Computed values

formula; symmetry; system; functional; remark; result
Ta2AlC; #194; diffusion of interstitial gold; r2SCAN; -; "magnetic moment of Au in the lowest-energy state 0 Bohr magnetons; relaxation volume in the lowest-energy state 16.0 Å3; nearest gold-aluminum separation in the lowest-energy state 2.31 angstrom; nearest gold-tantalum separation in the lowest-energy state 2.85 angstrom"
non-crystalline In-Ga oxide of metal composition In:Ga = 2:1; -; "Ga atom (neighbours O at 1.88, 1.89, 1.90 and 2.00 Å; H at 1.77 Å; nearest metal In at 2.96 Å; 1.77 Å from the defect) at interstitial H (charge -1; as H on metal; nearest metals Ga at 1.8 Å, In at 1.9 Å, Ga at 2.5 Å, Ga at 2.9 Å and Ga at 3.1 Å)"; HSE06 ΔSCF on r2SCAN geometries; "not checked against measurements; a learned potential made the glass; usually not the lowest form at this charge; without the cell's charged background, about 0.2 eV higher per unit of positive charge"; Ga 2p core-level binding energy shift relative to the Ga average in the defect-free film -0.28 eV
(101) surface of α-cristobalite SiO2 with 4.9 Q³ silanols/nm²; -; band of the O-H stretch of hydrogen-bonded OH bonded to Hf and Si (one mode per cell) at the reacting site after the step O-HfCl3* + H2 → O-HfHCl2* + HCl (earlier: HfCl4 binds at O-H and loses Cl as HCl), 1.6 nm² per periodic cell; PBEsol; "not checked against measurements; the product may have lower forms"; per-cell infrared absorption intensity for light polarized normal to the surface 0.3 km/mol
SiO2-covered Si(111); -; "interstitial H (charge +1; 1.4 Å into the amorphous SiO2 from the interface; nearest its centre are H at 0.0 Å, O at 1.0 Å and O at 1.8 Å) in a stack"; PBEsol on HSE06 geometries; "atoms' shifts narrowly missed their lab check; one small model of the interface"; "defect-induced initial-state ΔEB(O 1s) for one atom at a distance of 2.9 Å from the defect center 0.58 eV; defect-induced initial-state ΔEB(Si 2p) for one atom at a distance of 3.0 Å from the defect center 0.73 eV; defect-induced initial-state ΔEB(O 1s) for one atom at a distance of 3.2 Å from the defect center 1.00 eV; defect-induced initial-state ΔEB(O 1s) for one atom at a distance of 3.4 Å from the defect center 0.89 eV; defect-induced initial-state ΔEB(Si 2p) for one atom at a distance of 3.5 Å from the defect center 0.52 eV; defect-induced initial-state ΔEB(Si 2p) for one atom at a distance of 3.6 Å from the defect center 0.43 eV"
gas-phase reaction Ru(C2H5)Cp(CO)2 + HOSiH2OSiH2OH → Ru(OSiH2OSiH2OH)Cp(CO)2 + C2H6; -; "second reactant: a molecular model of a pair of neighbouring silanols; surface modeled: silica"; ωB97X-D3(BJ); -; "H-O distance (new bond, first product) 0.98 angstrom; H–O Mayer bond order in the first product (new bond) 0.89"
cubic GaAs; -; Sn_{Ga}–v_{Ga} pair, most stable geometry for each charge state; HSE06; -; "relaxation volume in charge state -1 with the Fermi level at the valence band maximum -4.5 Å3; relaxation volume for q = -1, EF at the CBM -23.3 Å3; lowest (most negative or least positive) strain derivative of the formation energy among defect orientations, (001) biaxial tension, charge state -1, Fermi level at the valence band maximum 14 meV/%; biaxial strain coefficient of the defect formation energy ((001) plane, tensile positive), highest value over all orientations, charge state -1, Fermi energy at the valence-band edge 32 meV/%; dE_f/dε for uniaxial stress ∥ [110] (ε > 0 in tension, q = -1, EF = E_VBM, min. over orientations) -13 meV/%; maximum strain derivative of the defect formation energy over orientations, uniaxial tension along [110], charge state -1, Fermi level at the VBM 35 meV/%"
bare Ta(110); -; Cl atom (bonded to 3 Ta of the surface) of the adsorbed product of the step WCl5 → WCl4* + Cl*, coverage 0.81 per nm²; r2SCAN+rVV10; the product may have lower forms; "minimum Cl–Ta bond distance to the substrate 2.54 angstrom; maximum Cl–Ta bond distance to the substrate 2.61 angstrom; height z (z = 0 at the top heavy atom of the adsorbate-free surface) 1.9 angstrom"
gaseous WHEt5; -; name: pentaethylhydridotungsten; r2SCAN-D4//ωB97X-D3(BJ); not checked against measurements; "VIE 7.85 eV; AIE (cation rearranges) 5.46 eV; vertical electron affinity EA_v 0.25 eV; adiabatic electron affinity (rearranged anion) 0.98 eV; E(neutral) − E(anion) at the rearranged anion geometry 1.45 eV"